Computed values

* a-Ga-Zn-O (cation ratio Ga:Zn = 1:5), O atom (bonded to 4 Zn at 1.93 to 2.08 Å), defect-free, melt-quenched sample 4: HSE06 on r2SCAN geometries (remark: such values missed their lab check; a learned potential made the glass) quadrupole coupling C_Q of ¹⁷O 4.06 MHz